Simulation summary

1. Ti5In [Amm2], (010) slab, 4.4 Å thick film: r2SCAN DOS within ~0.2 eV of EF 1.352 states/eV per atom
2. La4Te3S [R-3m], (11-20) slab, 8.7 Å thick film: HSE06 DOS within ~0.2 eV of EF 0.526 states/eV per atom
3. Co2PdNi2 [R-3m], (10-11) slab, 8.8 Å thick film: r2SCAN DOS within ~0.2 eV of EF 1.004 states/eV per atom, DOS spin polarization near EF -69.94 %, largest local magnetic moment (spin contribution) 2.096 Bohr magnetons
4. ZrCr6Ge6 [P6/mmm], (10-11) slab, 7.6 Å thick film: r2SCAN (remark: doubtful) DOS within ~0.2 eV of EF 0.621 states/eV per atom, DOS spin polarization near EF 12.79 %, largest local magnetic moment (spin contribution) 3.072 Bohr magnetons
5. Mn2FePtNi2 [P4mm]: r2SCAN DOS within ~0.2 eV of EF 0.509 states/eV per atom, DOS spin polarization near EF -44.65 %, largest local magnetic moment (spin contribution) 3.943 Bohr magnetons
6. In2AlSb3 [Pmmn], (001) slab, 10.5 Å thick film: HSE06 DOS within ~0.2 eV of EF 0.311 states/eV per atom
7. La2ScGe2, (100)-oriented slab, thickness t ≈ 8 Å (ordered-cell indices), Ce substitution at the outermost La sites: PBEsol DOS within ~0.2 eV of EF 2.464 states/eV per atom, DOS spin polarization near EF 71.93 %, largest local magnetic moment (spin contribution) 0.985 Bohr magnetons
8. Mg3Pd2In [P4/mmm], (110) surface, 4.4 Å film: r²SCAN+SOC DOS within ~0.2 eV of EF 0.573 states/eV per atom
9. WReSSe3 [Pmn2_1], 2D sheet, 1-layer-thick film: TM (remark: doubtful: the cells may differ in a second way, such as a distortion that only some of them made, so their differences needn't come from the stated change) DOS within ~0.2 eV of EF 0.469 states/eV per atom
10. Sc3AsTe [P2_1/m], (010) slab, 7.9 Å thick film: r²SCAN+rVV10 DOS within ~0.2 eV of EF 0.861 states/eV per atom
11. Hf3S2SeTe3 [Cm], sheet, 2 layers: r²SCAN+D3(BJ) DOS within ~0.2 eV of EF 0.108 states/eV per atom
12. TaRhP [Pnma], (010) slab, 3.7 Å thick film: rev-vdW-DF2 DOS within ~0.2 eV of EF 0.634 states/eV per atom
13. CrFe2Al [P4/mmm]: rev-vdW-DF2 DOS within ~0.2 eV of EF 1.157 states/eV per atom, mean Fermi velocity ⟨vF⟩ 1.923 10⁵ m/s, largest local magnetic moment (spin contribution) 0.000 Bohr magnetons
14. Sr2Ni2As2N [C2/m], (010) surface, 9.9 Å film: r²SCAN+rVV10 DOS within ~0.2 eV of EF 0.553 states/eV per atom
15. MgYAu2Zn2 [P-3m1], (11-20) slab, 4.4 Å thick film: HSEsol DOS within ~0.2 eV of EF 0.568 states/eV per atom
16. Co3GaAl2 [P4/mmm], (110) slab, 4.0 Å thick film: PBEsol DOS within ~0.2 eV of EF 1.498 states/eV per atom, DOS spin polarization near EF -60.80 %, largest local magnetic moment (spin contribution) 0.741 Bohr magnetons